Computed values

optB88-vdW run on hexagonal Ga6Rh4Y (P-6m2, no. 187), Au substituting for Rh (Au_Rh) (10-fold site), site fraction 1/12 finished: density of electronic states g(E) within roughly 0.4 eV on either side of the Fermi level = 0.419 states/eV per atom
LDA run on triclinic As14In2Te19 (P1, no. 1), well-separated dopants finished: calculated occupied-unoccupied gap = 0.000 eV